Cu, +2.4% uniaxial strain along [111], other dimensions held / DFT (PBE) / density of states within about 0.2 eV of the Fermi level 0.295 states/eV per atom / mean Fermi velocity 10.95 10⁵ m/s / energy relative to the unstrained cell 4.882 meV/atom / uniaxial stress, positive in tension 4.950 GPa
InAlAsSb in P3m1, -2% uniaxial strain along [11-20] / DFT (r2SCAN) / density of states within about 0.2 eV of the Fermi level 0.013 states/eV per atom
CoAg2Al in P3m1, at 15 GPa / DFT (PBEsol) / density of states within about 0.2 eV of the Fermi level 0.582 states/eV per atom / mean Fermi velocity 4.342 10⁵ m/s / spin polarisation near the Fermi level -20.30 % / largest spin moment on one atom 0.743 μB
MgTiInC in P-6m2 / DFT (r2SCAN) / density of states within about 0.2 eV of the Fermi level 0.293 states/eV per atom
NbCrSi in P-62m / DFT (PBE) / density of states within about 0.2 eV of the Fermi level 0.552 states/eV per atom
NbW2CN2 in P-6m2, +2.4% uniaxial strain along [0001] / LDA (VWN) / density of states within about 0.2 eV of the Fermi level 0.305 states/eV per atom
TiTa3NbC5 in R3m, -3% uniaxial strain along [0001], other dimensions held / DFT (r2SCAN) / density of states within about 0.2 eV of the Fermi level 0.261 states/eV per atom
Zr2CoRuNi2Si4 in C222 / DFT (PBE) / density of states within about 0.2 eV of the Fermi level 0.501 states/eV per atom / spin polarisation near the Fermi level -10.08 % / largest spin moment on one atom 0.498 μB